Task: estimate the a learned potential, Reuss's bound at 300 K, on a structure that the potential relaxed and DFT didn't result for Tl$_2$In$_2$Se$_3$ [P2$_1$/c, no. 14].
Answer: Reuss bulk modulus at 300 K by a learned potential 28.1 GPa

Q: What does a learned potential, Reuss's bound at 300 K, on a structure that the potential relaxed and DFT didn't give for MgTiO$_2$ [P6$_3$/mmc, no. 194]?
A: The Reuss bulk modulus at 300 K by a learned potential is 201.3 GPa.

Q: What does a learned potential, Reuss's bound at 300 K, on a structure that the potential relaxed and DFT didn't give for phenacite-type Ge$_3$N$_4$?
A: The Reuss bulk modulus at 300 K by a learned potential is 202.1 GPa.
Measurements on it find a bulk modulus of 218 GPa (β).

Task: estimate the a learned potential, Reuss's bound at 300 K, on a structure that the potential relaxed and DFT didn't result for olivine-type BeAl$_2$O$_4$.
Answer: Reuss bulk modulus at 300 K by a learned potential 232.4 GPa
When BeAl2O4 (Pnma) is measured, the bulk modulus is 242 GPa.

Task: estimate the a learned potential, Reuss's bound at 300 K, on a structure that the potential relaxed and DFT didn't result for Al6TaV3O16 [P-1].
Answer: Reuss bulk modulus at 300 K by a learned potential 232.2 GPa

Task: estimate the a learned potential, Reuss's bound at 300 K, on a structure that the potential relaxed and DFT didn't result for Ag$_2$SnTe$_3$ [Immm, no. 71].
Answer: Reuss bulk modulus at 300 K by a learned potential 57.1 GPa

Q: What does a learned potential, Reuss's bound at 300 K, on a structure that the potential relaxed and DFT didn't give for Al$_6$WO$_{12}$ [R-3, no. 148]?
A: The Reuss bulk modulus at 300 K by a learned potential is 254.9 GPa.